Q: What does PET-OMat-S+D3(BJ) (machine-learned potential) give for Cl4LiY in C2/m (+2% uniaxial strain along [010]) (remark: without LO-TO splitting)?
A: The highest zone-center phonon frequency is 307 cm⁻¹.

Task: estimate the PBEsol result for AlSc2Zn in P4/mmm (+2% biaxial strain in the (110) plane) (remark: without LO-TO splitting).
Answer: highest zone-center phonon frequency 268 cm⁻¹

Task: estimate the PBEsol result for LaAgZnAl2 in I-4m2 (remark: without LO-TO splitting).
Answer: highest zone-center phonon frequency 352 cm⁻¹

Q: What does PBEsol give for CaOSZn in P63mc (remark: without LO-TO splitting)?
A: The highest zone-center phonon frequency is 605 cm⁻¹.

Task: estimate the r2SCAN result for Ag2MgSe4Si in I-42m (-1.5% uniaxial strain along [001]) (remark: without LO-TO splitting).
Answer: highest zone-center phonon frequency 409 cm⁻¹

Task: estimate the PBEsol result for CsAuCdSe2 in Cmme (+1.5% biaxial strain in the (001) plane, other dimensions held) (remark: without LO-TO splitting).
Answer: highest zone-center phonon frequency 232 cm⁻¹

Task: estimate the PET-OMAD-S (machine-learned potential) result for In2Lu6O in Fm-3m (remark: without LO-TO splitting).
Answer: highest zone-center phonon frequency 296 cm⁻¹

Q: What does PET-OMat-S (machine-learned potential) give for CuIrNi in I4mm (at 5 GPa) (remark: without LO-TO splitting)?
A: The highest zone-center phonon frequency is 266 cm⁻¹.